DFT results

crystal & symmetry & system & functional & remark & result & experiment \\
\hline
intermetallic AgAu$_{5}$Ga & #123 & (001) face & r²SCAN & - & surface energy 0.91 J m⁻² & - \\
nickel molybdenum telluride (NiMo$_{6}$Te$_{8}$) & #1 & - & r²SCAN & - & mass density 7.42 g/cm³; formation energy ΔE$_{cp}$ relative to the most competing phases -2 meV/atom; cohesive energy 4.06 eV/atom; DOS at E$_{F}$ 0.23 per eV per atom & - \\
lithium manganese iodide (LiMnI$_{3}$) & #148 & - & r2SCAN+U+rVV10 & - & site magnetic moment (max.) 4.62 μB; μ$_{0M}$ 0.00 T; ferromagnetic stabilization energy relative to the lowest competing magnetic order -2 meV per magnetic atom & - \\
silver magnesium aluminum selenide (AgMg$_{2}$AlSe$_{4}$) & #31 & (010) face & r²SCAN & - & surface energy 0.44 J m⁻² & - \\
mercury zinc sulfide (HgZnS$_{2}$) & #122 & - & r²SCAN & - & computed band gap 0.98 eV & - \\
tantalum niobium carbide (Ta$_{5}$NbC$_{6}$) & #12 & (131) face & r²SCAN & - & surface energy 1.69 J m⁻² & - \\
GeMnN$_{2}$ & #33 & - & r²SCAN & - & mass density 5.46 g/cm³; formation energy ΔE$_{cp}$ relative to the most competing phases 7 meV/atom; cohesive energy 4.57 eV/atom & density = 5.388 g/cm³ (MgGeN2 type, orthorhombic, calculated from unit cell) \\
LiLa2RuO6 & P21/c & - & r²SCAN & - & G 59 GPa; Young's modulus E 150 GPa & - \\
langasite-type Ga$_{3}$NbO$_{14}$Si$_{2}$Sr$_{3}$ & - & - & r²SCAN & - & computed band gap 4.23 eV & - \\
BiGeLa & #63 & (130) face & r2SCAN+rVV10 & - & electron work function 3.61 eV & - \\
B$_{2}$O$_{5}$SrZn & #5 & - & r²SCAN & - & volume 11.8 Å³ per atom & - \\
potassium gold sulfide (KAu$_{31}$S$_{16}$) & #166 & - & B3LYP & - & formation enthalpy -0.31 eV/atom & - \\
intermetallic Zr$_{4}$Co$_{7}$Ga$_{6}$ & #229 & (100) face & r²SCAN & - & surface energy 2.15 J m⁻² & - \\
calcium aluminum oxide (CaAl$_{2}$O$_{4}$) & #33 & (110) face & r²SCAN & - & surface energy 1.09 J m⁻² & - \\
CdCu$_{2}$Se$_{3}$SiTe & #8 & neutral Se-site vacancy ($\mathrm{V_{Se}}$), Se-rich & r2SCAN+rVV10 & - & energy of formation 2.53 eV & - \\
Al$_{2}$PSb & #122 & - & HSEsol & - & computed E$_{g}$^dir 1.71 eV; computed band gap with SOC 1.61 eV; mass density 3.56 g/cm³; formation energy ΔE$_{cp}$ relative to the most competing phases 34 meV/atom & - \\
Mn2CrSbO6 & P21/c & - & r2SCAN+U+rVV10 & - & formation enthalpy -2.01 eV/atom & - \\
O$_{8}$Rb$_{3}$Ta & #121 & - & r2SCAN+rVV10 & - & net magnetic moment μ 0.00 μB/atom & - \\
HgMgP$_{4}$Si$_{2}$ & #82 & Na at an interstitial site ($\mathrm{Na_{i}}$) & the study of a defect (r2SCAN, against HSE06's band edges) & - & mid-gap defect formation energy in the most favourable chemical-potential limit 1.92 eV; ΔE$_{f}$ of the interstitial (E$_{F}$ at mid-gap, μ of the pure element) 0.65 eV & - \\
PbSe$_{3}$Te & #14 & - & r2SCANh & - & volume 31.7 Å³ per atom & - \\
magnesium molybdenum nitride (MgMoN$_{2}$) & #194 & temperature: 300, doping: 20 & r²SCAN & - & complexity factor (n-type, 10²⁰ carriers/cm³, 300 K) 7.1; ratio of the maximum n-type power factor along the best axis to the worst-axis power factor at the same carrier concentration and 300 K 1000; p-type Fermi surface complexity factor N$_{v}$*K* at 10²⁰ cm⁻³ and 300 K 1.2; p-type PF_best/PF_worst at 300 K and the optimal doping for the best axis 3.2 & - \\
Ba$_{3}$C$_{3}$CoN$_{3}$ & #176 & - & HSE & - & computed band gap 1.18 eV & - \\
Zn3Ga2Ge3N8 & P-4 & (111) surface & r²SCAN & may be polar & surface energy 2.42 J m⁻² & - \\
β-Zn2V2O7 & C2/m & - & r2SCAN+U & - & net magnetic moment μ 0.00 μB/atom & - \\
GaGeS$_{3}$ & #162 & - & r2SCAN+rVV10 & - & formation enthalpy -0.49 eV/atom & - \\
tungsten molybdenum oxide (WMoO$_{4}$) & #2 & - & r2SCANh & - & site magnetic moment (max.) 1.07 μB; μ$_{0M}$ 0.00 T & - \\
ZnGaAsS & Pca21 & (120) surface, against: water & HSE06, as a correction to r2SCAN+rVV10 & - & ionisation energy calculated with HSE06 5.84 eV; HSE06 electron affinity 3.35 eV & - \\
half-Heusler LuPtSb & #216 & (100) face & r2SCAN+rVV10 & - & surface energy 1.54 J m⁻² & - \\
Cd4SeS3 & P-43m & - & r2SCAN+rVV10 & - & volume 25.8 Å³ per atom & - \\
indium aluminum sulfide (InAlS$_{3}$) & #169 & (11$\bar{2}$0) face & HSE06, as a correction to r2SCAN+rVV10 & - & ionisation energy calculated with HSE06 7.11 eV; HSE06 electron affinity 3.63 eV & - \\
tetragonal Cu$_2$GaBSe$_4$ & I$\bar{4}$ & - & r2SCAN+rVV10 & - & Wulff shape elongation 1.17; flatness of the equilibrium crystal habit 1; largest {hkl} Wulff area fraction 40 %; ⟨γ⟩_Wulff 0.559 J m⁻²; ΔE$_{f}$ (5 nm particle) -0.280 eV/atom; Wulff shape sphericity Ψ 0.93 & - \\
Ga$_{4}$GeSb$_{2}$Te & #121 & - & HSE & - & volume 27.8 Å³ per atom & - \\